First-principles data

A neutral palladium-site vacancy in tetragonal Pd2SrSi2 [I4/mmm] (Pd-rich) was studied in r2SCAN meta-GGA, where its defect formation energy equals 2.13 eV.